Calculated properties

compound  symmetry  system  theory  remark  result
CaGe2O5  P-1  Nb substituting for Ca, 16.7% Nb  PBEsol+DMFT  -  largest persistent d-electron local moment in the paramagnet 1.884 μB; maximum short-time (τ = 0) d-shell moment 2.092 μB
tetragonal BaCo2P4  I4/mmm  Fe incorporated on the Co sublattice (Fe_Co), 1 of 8 replaced  PBEsol+DMFT  -  largest persistent d-electron local moment in the paramagnet 0.373 μB; maximum short-time (τ = 0) d-shell moment 1.694 μB
wolframite-type NiMoO4  P2/c  Pb substituting for Ni, 1 in 4  PBEsol+DMFT  not the ground state  largest persistent d-electron local moment in the paramagnet 1.853 μB; maximum short-time (τ = 0) d-shell moment 1.900 μB
Y2Ni4GeAs3  P-4m2  -  PBEsol+DMFT  -  largest persistent d-electron local moment in the paramagnet 0.068 μB; maximum short-time (τ = 0) d-shell moment 0.983 μB
tetragonal MoSiGe  I4mm  -  PBEsol+DMFT  -  largest persistent d-electron local moment in the paramagnet 0.058 μB; maximum short-time (τ = 0) d-shell moment 1.686 μB; ratio of the quasiparticle effective mass to the band mass 1.059
rhombohedral Ni4Zn  R-3m  neutral Zn monovacancy (V_Zn), 35-site supercell  PBEsol+DMFT  -  largest persistent d-electron local moment in the paramagnet 0.329 μB; maximum short-time (τ = 0) d-shell moment 1.040 μB
monoclinic Ti2ZrMoSe8  C2/m  sheet, 1L  PBEsol+DMFT  -  largest persistent d-electron local moment in the paramagnet 1.336 μB; maximum short-time (τ = 0) d-shell moment 2.159 μB
cubic Ni4AuS8  F-43m  In incorporated on the Au sublattice (In_Au), 1 of 4 replaced  PBEsol+DMFT  -  largest persistent d-electron local moment in the paramagnet 0.154 μB; maximum short-time (τ = 0) d-shell moment 1.131 μB
tetragonal Cr2B  I4/mcm  Te incorporated on the B sublattice (Te_B), 1 of 8 replaced  PBEsol+DMFT  -  largest persistent d-electron local moment in the paramagnet 0.316 μB; maximum short-time (τ = 0) d-shell moment 1.990 μB
tetragonal Pd4Ag5(0 0 1) surface  I4/mmm  4.0 Å thick layer  PBEsol+DMFT  -  largest persistent d-electron local moment in the paramagnet 0.009 μB; maximum short-time (τ = 0) d-shell moment 0.523 μB; ratio of the quasiparticle effective mass to the band mass 1.020
tetragonal TaRu3Al2  P4/mmm  -  PBEsol+DMFT  -  largest persistent d-electron local moment in the paramagnet 0.054 μB; maximum short-time (τ = 0) d-shell moment 1.452 μB; ratio of the quasiparticle effective mass to the band mass 1.108
tetragonal CaMnRhP2(1 0 0) surface  I-4m2  3.9 Å thick layer  PBEsol+DMFT  -  largest persistent d-electron local moment in the paramagnet 3.466 μB; maximum short-time (τ = 0) d-shell moment 3.610 μB
1T-TiS2  -  Pb incorporated on the Ti sublattice (Pb_Ti), 1 of 9 replaced  PBEsol+DMFT  -  largest persistent d-electron local moment in the paramagnet 0.000 μB; maximum short-time (τ = 0) d-shell moment 1.406 μB
orthorhombic Fe4PtNi  Pmmm  -  PBEsol+DMFT  -  largest persistent d-electron local moment in the paramagnet 2.033 μB; maximum short-time (τ = 0) d-shell moment 2.504 μB
tetragonal WPt6Ni  P4/mmm  neutral Ni monovacancy (V_Ni), 32-site supercell  PBEsol+DMFT  -  largest persistent d-electron local moment in the paramagnet 0.712 μB; maximum short-time (τ = 0) d-shell moment 1.042 μB
CrPt7  Fm-3m  Fe substituting for Pt (next to 12 Pt), 14.3% Fe  PBEsol+DMFT  -  largest persistent d-electron local moment in the paramagnet 3.269 μB; maximum short-time (τ = 0) d-shell moment 3.577 μB